Compound  Symmetry  System  measured  Method  Remark  Formation energy [eV per atom]
HfTi3N4  #25  -  -  DFT (PBEsol)  -  -1.80
Cd2Be2STe3  #156  -  -  SCAN  -  -0.37
In4SbP3  #8  -  -  PET-MAD-S 1.6 (machine-learned potential)  -  -0.29
SrMgSn2Al  I-4m2  -  -  PBEsol+D3(BJ)  -  -0.40
Ti4CuInC2  P-6m2  -  -  r2SCAN meta-GGA  -  -0.65
RbBiSe2  #166  -  -  MS2  doubtful: it includes the strain energy of another functional's geometry  -0.80
BeLi2Cl4  #121  -  BeLi2Cl4 (phase not stated): formation enthalpy = -1320 kJ/mol (298 K)  HSE06 hybrid DFT  -  -1.80
TlMgInI2Br4  C2  -  -  PET-OMAD-S+D3(BJ) (machine-learned potential)  -  -1.17
BaAlF6  #225  -  -  DFT (PBEsol)  -  -3.15
HIrS2  #156  -  -  PET-OMat-S (machine-learned potential)  -  -0.29
SrPbCl4  #166  (2+2) SL  -  PET-OMat-S (machine-learned potential)  -  -2.01
HfSn4Se9Te  #156  -  -  r2SCAN meta-GGA  doubtful: it includes the strain energy of another functional's geometry  -0.59
HfPdSi  #189  -  -  r2SCAN meta-GGA  -  -0.94
CaIrPd  #74  -  -  PET-OMAD-S (machine-learned potential)  -  -0.51
CoRh7  #225  -  -  r2SCAN meta-GGA  not the ground state  0.01
Ag3BiTe4  #139  -  -  r2SCAN meta-GGA  -  -0.05
Ta2Nb2S7Se  #156  -  -  r²SCAN+rVV10  -  -1.22
BaSrHgAs2  #36  -  -  MS-B86bl  -  -0.98
BaAuZn2  R-3m  -  -  MACE-MPA-0 (machine-learned potential)  -  -0.39
Si5Ge  #119  -  -  DFT (PBEsol)  -  0.01
ZrFe4Au  F-43m  -  -  MACE-MPA-0 (machine-learned potential)  -  -0.17
BaPbTe2  #166  -  -  r2SCAN meta-GGA  -  -1.29
SrMgS4  #23  -  -  DFT (PBEsol)  -  -1.14
SnSb2O6  #15  -  -  r2SCAN meta-GGA  -  -1.45